ZrIr (Cmcm, orthorhombic) was studied in the RPA on a reaction (on r²SCAN's orbitals), where its energy given off on taking up H2 by the RPA equals 0.57 eV per molecule.
Within the RPA on a reaction (on r²SCAN's orbitals, with some energies from r²SCAN), MgZr2Ag (P4/mmm) (reaction: uptake_H2) (remark: with the correction of another form of a product) is found to have an energy given off on taking up H2 by the RPA of 2.37 eV per molecule.